Q: What does PBEsol (partly with r2SCAN force constants) + T-matrix and Boltzmann transport give for Si substituting for N (Si_{N}) in zinc-blende BN (defect charge -1, conc. 1E20 cm-3, temp. 300 K, relaxation-time approx., w/o free-carrier scattering) (remark: the same calculation in r2SCAN missed its lab check on dopants that give free carriers; the defect's scattering is probably a little low)?
A: The frequency up to which the spectral thermal conductivity integrates to 50% of κ_lat is 7.2 THz and the mean free path below which phonons carry 50% of the heat is 460 nm.

Q: What does r2SCAN + T-matrix and Boltzmann transport give for Ge substituting for As (Ge_{As}) in cubic AlAs (defect charge -1, conc. 1E20 cm-3, temp. 300 K, relaxation-time approx., w/o free-carrier scattering) (remark: this method missed its lab check on dopants that give free carriers; the defect's scattering is probably a little low; the change in the bonds probably reaches beyond the atoms calculated)?
A: The frequency up to which the spectral thermal conductivity integrates to 50% of κ_lat is 2.3 THz and the mean free path below which phonons carry 50% of the heat is 390 nm.

Q: What does r2SCAN + T-matrix and Boltzmann transport give for Si substituting for Ga (Si_{Ga}) in beta-Ga2O3 (tetrahedral Ga site, +1 charge state, free-carrier scattering neglected, defect concentration 1 × 10²⁰ cm⁻³, T = 300 K, RTA) (remark: this method missed its lab check on dopants that give free carriers; the defect's scattering is probably a little low)?
A: The frequency up to which the spectral thermal conductivity integrates to 50% of κ_lat is 2.1 THz and the mean free path below which phonons carry 50% of the heat is 88 nm.

Task: estimate the r2SCAN + T-matrix and Boltzmann transport result for interstitial F in wurtzite GaN (P63mc) (charge -1, no free-carrier scattering, 1e20 defects/cm³, 300 K, relaxation-time approximation) (remark: this method missed its lab check on dopants that give free carriers; the defect's scattering is probably a little low).
Answer: frequency up to which the spectral thermal conductivity integrates to 50% of κ_lat 2.5 THz and mean free path below which phonons carry 50% of the heat 550 nm

Q: What does HSE06 (partly with r2SCAN force constants) + T-matrix and Boltzmann transport give for interstitial H in zinc-blende InP (F-43m) (charge -1, no free-carrier scattering, 1e20 defects/cm³, 300 K, relaxation-time approximation) (remark: the same calculation in r2SCAN missed its lab check on dopants that give free carriers; the defect's scattering is probably a little low; rough, as an atom is too loosely held to be harmonic; rough, as it relaxed to another structure than r2SCAN's; that move may be an artifact of one k-point)?
A: The frequency up to which the spectral thermal conductivity integrates to 50% of κ_lat is 1.9 THz and the mean free path below which phonons carry 50% of the heat is 170 nm.

Q: What does HSE06 (partly with r2SCAN force constants) + T-matrix and Boltzmann transport give for interstitial Fe (Fe_{i}) in 4H-SiC (No. 186) (4H, q = -2, n_def = 1×10²⁰ cm⁻³, T = 300 K, RTA without phonon-carrier scattering) (remark: the same calculation in r2SCAN missed its lab check on dopants that give free carriers; the defect's scattering is probably a little low; from a small supercell, whose images affect the defect strongly)?
A: The frequency up to which the spectral thermal conductivity integrates to 50% of κ_lat is 2.6 THz and the mean free path below which phonons carry 50% of the heat is 1400 nm.

Q: What does PBEsol (partly with r2SCAN force constants) + T-matrix and Boltzmann transport give for Al on Si's site in β-Si3N4 (P63/m) (charge -1, no free-carrier scattering, 1e20 defects/cm³, 300 K, relaxation-time approximation) (remark: the same calculation in r2SCAN missed its lab check on dopants that give free carriers; the defect's scattering is probably a little low; this method makes the pure crystal's conductivity far too high)?
A: The frequency up to which the spectral thermal conductivity integrates to 50% of κ_lat is 4.3 THz and the mean free path below which phonons carry 50% of the heat is 240 nm.

Q: What does PBEsol (partly with r2SCAN force constants) + T-matrix and Boltzmann transport give for Li substituting for Al (Li_{Al}) in wurtzite AlN (defect charge -2, conc. 1E20 cm-3, temp. 300 K, relaxation-time approx., w/o free-carrier scattering) (remark: the same calculation in r2SCAN missed its lab check on dopants that give free carriers; the defect's scattering is probably a little low)?
A: The frequency up to which the spectral thermal conductivity integrates to 50% of κ_lat is 4.0 THz and the mean free path below which phonons carry 50% of the heat is 360 nm.

Q: What does PBEsol (partly with r2SCAN force constants) + T-matrix and Boltzmann transport give for Li substituting for Mg (Li_{Mg}) in periclase (MgO) (defect charge -1, conc. 1E20 cm-3, temp. 300 K, relaxation-time approx., w/o free-carrier scattering) (remark: the same calculation in r2SCAN missed its lab check on dopants that give free carriers; the defect's scattering is probably a little low)?
A: The frequency up to which the spectral thermal conductivity integrates to 50% of κ_lat is 6.1 THz and the mean free path below which phonons carry 50% of the heat is 37 nm.

Task: estimate the HSE06 (partly with r2SCAN force constants) + T-matrix and Boltzmann transport result for Ga on Ge's site in rutile GeO2 (P42/mnm) (charge -1, no free-carrier scattering, 1e20 defects/cm³, 300 K, relaxation-time approximation) (remark: the same calculation in r2SCAN missed its lab check on dopants that give free carriers; the defect's scattering is probably a little low).
Answer: frequency up to which the spectral thermal conductivity integrates to 50% of κ_lat 3.9 THz and mean free path below which phonons carry 50% of the heat 73 nm

Q: What does r2SCAN + T-matrix and Boltzmann transport give for interstitial K (K_{i}) in diamond cubic Si (defect charge +1, conc. 1E20 cm-3, temp. 300 K, relaxation-time approx., w/o free-carrier scattering) (remark: this method missed its lab check on dopants that give free carriers)?
A: The frequency up to which the spectral thermal conductivity integrates to 50% of κ_lat is 1.5 THz and the mean free path below which phonons carry 50% of the heat is 1700 nm.

Q: What does PBEsol (partly with r2SCAN force constants) + T-matrix and Boltzmann transport give for Pd at a substitutional site (Pd_{C}) in diamond (C) (RTA at 300 K, q = -1, S = 3/2, n_def = 1×10²⁰ cm⁻³, without phonon–carrier scattering) (remark: the same calculation in r2SCAN missed its lab check on dopants that give free carriers; leaves out scattering by the defect's spin or reorientation; from a small supercell, whose images affect the defect strongly)?
A: The frequency up to which the spectral thermal conductivity integrates to 50% of κ_lat is 12 THz and the mean free path below which phonons carry 50% of the heat is 170 nm.

Task: estimate the r2SCAN + T-matrix and Boltzmann transport result for interstitial H in ZnInGaO4 (R3m) (ordered model, charge +1, no free-carrier scattering, 1e20 defects/cm³, 300 K, relaxation-time approximation) (remark: this method missed its lab check on dopants that give free carriers; the defect's scattering is probably a little low; the real, disordered material conducts heat much less well; rough, as an atom is too loosely held to be harmonic).
Answer: frequency up to which the spectral thermal conductivity integrates to 50% of κ_lat 1.3 THz and mean free path below which phonons carry 50% of the heat 240 nm

Q: What does HSE06 (partly with r2SCAN force constants) + T-matrix and Boltzmann transport give for B substituting for Be (B_{Be}) in wurtzite BeO (No. 186) (defect charge +1, conc. 1E20 cm-3, temp. 300 K, relaxation-time approx., w/o free-carrier scattering) (remark: the same calculation in r2SCAN missed its lab check on dopants that give free carriers; the defect's scattering is probably a little low)?
A: The frequency up to which the spectral thermal conductivity integrates to 50% of κ_lat is 8.7 THz and the mean free path below which phonons carry 50% of the heat is 77 nm.

Q: What does HSE06 (partly with r2SCAN force constants) + T-matrix and Boltzmann transport give for Mg substituting for Al (Mg_{Al}) in zinc-blende AlP (No. 216) (defect charge -1, conc. 1E20 cm-3, temp. 300 K, relaxation-time approx., w/o free-carrier scattering) (remark: the same calculation in r2SCAN missed its lab check on dopants that give free carriers; the defect's scattering is probably a little low)?
A: The frequency up to which the spectral thermal conductivity integrates to 50% of κ_lat is 2.6 THz and the mean free path below which phonons carry 50% of the heat is 280 nm.

Q: What does r2SCAN + T-matrix and Boltzmann transport give for Ni substituting for Zn (Ni_{Zn}) in wurtzite ZnO (No. 186) (RTA at 300 K, q = +1, S = 3/2, n_def = 1×10²⁰ cm⁻³, without phonon–carrier scattering) (remark: this method missed its lab check on dopants that give free carriers; the defect's scattering is probably a little low; leaves out scattering by the defect's spin or reorientation)?
A: The frequency up to which the spectral thermal conductivity integrates to 50% of κ_lat is 2.2 THz and the mean free path below which phonons carry 50% of the heat is 120 nm.